Computed values

formula & space group & system & functional & m_e* [mₑ] \\
\hline
K2NiF4-type distrontium stannate & I4/mmm, tetragonal & (110) in-plane biaxial strain of -1.6% & mBJ & 0.45 \\